| Compound | Space group | System | Method | Result |
|---|---|---|---|---|
| Li-Cu-Au-Sn compound LiCuAuSn | P-3m1, trigonal | - | DFT-r2SCAN | shear modulus of elasticity 36 GPa; modulus of elasticity in tension 93 GPa |
| tantalum cobalt iridium hydride TaCo2IrH | P4/mmm, tetragonal | - | DFT-r2SCAN | magnetocrystalline anisotropy field from self-consistent r2SCAN calculations -20.3 T; κ (magnetic hardness, r2SCAN, self-consistent) 0.00; upper bound on the magnetic energy product calculated self-consistently with r²SCAN 0 kJ/m³; r²SCAN-calculated μ_0M_s 0.20 T |
| CrAs2O7 | P21, monoclinic | element: Li | derived from the filling of voids (a learned potential's choice of filling) | Li intercalation capacity 84 mAh/g |
| MgP4 | P21/c | - | DFT-HSE06 | calculated E_g^dir 1.80 eV |
| Mn2NCl | P-3m1, trigonal | - | r2SCAN+U+rVV10 | formation energy -0.8 eV per atom |
| tungsten beryllium boride W2BeB2 | Cmmm, orthorhombic | - | DFT-r2SCAN | theoretical density 13.21 g cm⁻³; E_compound − E_competing phases 117 meV atom⁻¹; E_coh 6.67 eV per atom; total DOS at the Fermi energy 0.39 per eV per atom |
| chromium vanadium oxide CrVO3 | P-1, triclinic | - | r2SCAN+U | magnetization M 0.0 Bohr magnetons per atom |
| Fe2CuGe2N5 | C2, monoclinic | transition: Néel | r2SCAN linear response, Monte Carlo | linear-response Néel temperature T_N 708 K |